First-principles data

Within DFT (PBEsol), Bi diffusion along the Σ5(310)[001] STGB in fcc Cu (remark: the same calculation in r2SCAN missed its lab check; may depend on the cell's width) is found to have a bismuth interstitial or interstitialcy migration barrier in the [001] direction of 1.33 eV and a bismuth interstitial or interstitialcy migration barrier in the [1-30] direction of 1.55 eV.